DFT results

| Crystal | Space group | Case | Method | Remark | Result |
|---|---|---|---|---|---|
| IrPtGe4 | I41/amd | - | DFT (PBEsol) | - | mean density of states in a window of roughly ±0.4 eV centred on E_F 0.281 states/eV per atom; G_Hill 24.41 GPa; VRH-averaged elastic modulus E 69.39 GPa; second-order elastic constant C11 172.1 GPa; second-order elastic constant C12 132.4 GPa; second-order elastic constant C13 134.9 GPa |
| ZrZnInAl | Pmmm | Mg substituting for In, 1 in 8 | BEEF-vdW | - | mean density of states in a window of roughly ±0.4 eV centred on E_F 0.288 states/eV per atom |
| YZrMo4 | F-43m | neutral Y-on-Zr antisite, 24-atom cell | DFT (r2SCAN) | - | mean density of states in a window of roughly ±0.4 eV centred on E_F 0.911 states/eV per atom |
| KRuO₃ | R3̄ | neutral missing potassium atom, 70-atom supercell | r2SCAN+SOC | doubtful: the cells may differ in a second way, such as a distortion that only some of them made, so their differences needn't come from the stated change | mean density of states in a window of roughly ±0.4 eV centred on E_F 0.355 states/eV per atom |
| LaFeCN | P4/nmm | Ga substituting for Fe, 1 in 8 | hybrid DFT (HSE06) | - | mean density of states in a window of roughly ±0.4 eV centred on E_F 0.188 states/eV per atom; spin polarization P close to the Fermi level 23.37 %; cell spin magnetic moment 17.86 μ_B; maximum site-projected spin moment 2.979 μ_B |
| Pd₇GaAs₂Te₂ | I4/mmm | - | DFT (PBEsol) | - | mean density of states in a window of roughly ±0.4 eV centred on E_F 0.321 states/eV per atom |
| ScZr3O | Pm-3m | Ti substituting for Sc, 1 in 8 | DFT (PBEsol) | - | mean density of states in a window of roughly ±0.4 eV centred on E_F 0.941 states/eV per atom |
| MnPd₆Bi | P4/mmm | neutral missing palladium atom (next to 4 Bi and 8 Pd), 32-atom supercell | DFT (PBEsol) | - | mean density of states in a window of roughly ±0.4 eV centred on E_F 0.671 states/eV per atom; spin polarization P close to the Fermi level 9.55 %; cell spin magnetic moment 18.65 μ_B; maximum site-projected spin moment 3.996 μ_B |
| FeCo₂PdNi₄ | P4̄m2 | gold substituting for nickel (next to 4 Co, 4 Ni and 4 Pd), 1 out of 16 | DFT (PBEsol) | - | mean density of states in a window of roughly ±0.4 eV centred on E_F 1.125 states/eV per atom; spin polarization P close to the Fermi level -56.70 %; cell spin magnetic moment 34.66 μ_B; maximum site-projected spin moment 2.707 μ_B |
| ZrTi4N2 | R-3m | - | r2SCAN+rVV10 | - | mean density of states in a window of roughly ±0.4 eV centred on E_F 0.866 states/eV per atom |
| NiAs-type CoSb | P6₃/mmc | - | r2SCAN+rVV10 | - | mean density of states in a window of roughly ±0.4 eV centred on E_F 0.657 states/eV per atom |
| NbRhNi | Amm2 | titanium substituting for niobium (next to 2 Nb, 4 Ni and 6 Rh), doped with 12.5% titanium | DFT (PBEsol) | - | mean density of states in a window of roughly ±0.4 eV centred on E_F 0.709 states/eV per atom |
| Zr5Zn | P4/mmm | - | hybrid DFT (HSE06) | - | mean density of states in a window of roughly ±0.4 eV centred on E_F 0.948 states/eV per atom; G_Hill 42.36 GPa; VRH-averaged elastic modulus E 110.4 GPa; second-order elastic constant C11 150.2 GPa; second-order elastic constant C12 52.40 GPa; second-order elastic constant C13 80.30 GPa |
| Ni₂Zr₃Ge₄ | C2/m | neutral missing zirconium atom (8-fold site), 27-atom supercell | rev-vdW-DF2 | - | mean density of states in a window of roughly ±0.4 eV centred on E_F 0.526 states/eV per atom |
| LaRh₂NiGa₄ | R3̄m | neutral missing lanthanum atom, 32-atom supercell | SG4 | - | mean density of states in a window of roughly ±0.4 eV centred on E_F 0.479 states/eV per atom |
| Ti3Pd5 | P4/mmm | Nb substituting for Pd (next to 9 Pd and 5 Ti), 1 in 20 | hybrid DFT (HSE06) | - | mean density of states in a window of roughly ±0.4 eV centred on E_F 0.520 states/eV per atom |
| SrRhGe₂Si | I4mm | neutral missing germanium atom, 25-atom supercell | hybrid DFT (HSE06) | - | mean density of states in a window of roughly ±0.4 eV centred on E_F 0.348 states/eV per atom |
| VPt₃S₂Se₆ | Pm | - | rVV10 | - | mean density of states in a window of roughly ±0.4 eV centred on E_F 0.408 states/eV per atom; spin polarization P close to the Fermi level 52.10 %; maximum site-projected spin moment 1.344 μ_B |
| EuCo₂Si₂ | I4/mmm | - | DFT (PBEsol) | - | mean density of states in a window of roughly ±0.4 eV centred on E_F 1.597 states/eV per atom; spin polarization P close to the Fermi level 65.87 %; G_Hill 89.46 GPa; VRH-averaged elastic modulus E 217.7 GPa; second-order elastic constant C11 240.7 GPa; second-order elastic constant C12 87.85 GPa |
| Cr3C2 | Cmcm | - | WC | - | mean density of states in a window of roughly ±0.4 eV centred on E_F 0.775 states/eV per atom |
| ZrTe2 | P63mc | Sb substituting for Te (site 2 of 2), 1 in 16 | r2SCAN+D3(BJ) | doubtful: the average over energy may be far from the value at the Fermi level itself, and can even change the other way | mean density of states in a window of roughly ±0.4 eV centred on E_F 0.270 states/eV per atom |
| cubic Laves phase YbFe₂ | Fd3̄m | neutral missing ytterbium atom, 24-atom supercell | PBEsol+SOC | doubtful | mean density of states in a window of roughly ±0.4 eV centred on E_F 1.293 states/eV per atom |
| Nb₂B₃ | C2/c | titanium substituting for niobium (12-fold site), 1 out of 20 | hybrid DFT (HSE06) | - | mean density of states in a window of roughly ±0.4 eV centred on E_F 0.242 states/eV per atom |
| PdCu₂In | P4/mmm | neutral missing copper atom, 32-atom supercell | hybrid DFT (HSE06) | - | mean density of states in a window of roughly ±0.4 eV centred on E_F 0.284 states/eV per atom |